1. As1 Co1 Ti1 (space group Pnma): DFT (PBEsol) density of states within about 0.4 eV of the Fermi level 0.567 states/eV per atom, shear modulus (Hill average) 106.6 GPa, Young's modulus (Hill average) 271.3 GPa, Poisson's ratio (Hill average) 0.273, longitudinal speed of sound in a polycrystal 6.659 km/s, transverse speed of sound in a polycrystal 3.720 km/s
2. Ca2Pt3NiGe4 (space group C222): BEEF-vdW density of states within about 0.4 eV of the Fermi level 0.519 states/eV per atom
3. C1 N2 Ta1 W2 (space group P3m1): WC density of states within about 0.4 eV of the Fermi level 0.304 states/eV per atom
4. MoIr7 (space group Fm-3m), Ni substituting for Ir (next to 10 Ir and 2 Mo), 1 in 28: HSE06 hybrid DFT density of states within about 0.4 eV of the Fermi level 0.596 states/eV per atom
5. L10 CoPt, Mn-for-Pt substitution (MnPt), 25% Mn: HSE06 hybrid DFT density of states within about 0.4 eV of the Fermi level 0.351 states/eV per atom, spin polarisation near the Fermi level -41.28 %, net spin moment of the cell 13.57 μB, largest spin moment on one atom 4.195 μB
6. TiPd12Sn3 (space group P4/mmm), Sb substituting for Sn (site 2 of 2), 1 in 6: DFT (PBEsol) density of states within about 0.4 eV of the Fermi level 0.328 states/eV per atom
7. La1 Rh1 Sc1 Si2 (space group I-4m2), Sn-for-Si substitution (SnSi), 1 in 10: HSE06 hybrid DFT density of states within about 0.4 eV of the Fermi level 0.320 states/eV per atom
8. Mo1 Nb1 S8 Ta2 (space group Pmm2), neutral S vacancy (VS) (next to 2 Nb and 1 Ta), 24-atom cell: HSE06+D3(BJ) density of states within about 0.4 eV of the Fermi level 0.284 states/eV per atom
9. Al2 In6 N5 P3 (space group Cm), neutral In vacancy (VIn) (site 6 of 6), 32-atom cell: r2SCAN+SOC density of states within about 0.4 eV of the Fermi level 0.341 states/eV per atom
10. L12 Ni3Fe (space group Pm-3m): AM05 density of states within about 0.4 eV of the Fermi level 0.901 states/eV per atom, spin polarisation near the Fermi level -60.63 %, largest spin moment on one atom 2.828 μB [experiment: ordered moment 3.1 μB (single crystal, for Fe, 300 K, atomically ordered, neutron scattering)]
11. Ta5Si3 (space group Fmmm), Pb substituting for Ta (11-fold site), 1 in 20: r2SCAN meta-GGA density of states within about 0.4 eV of the Fermi level 0.370 states/eV per atom
12. Au3 La2 Zn6 (space group P31m), neutral Au vacancy (VAu), 33-atom cell: DFT (PBEsol) density of states within about 0.4 eV of the Fermi level 0.573 states/eV per atom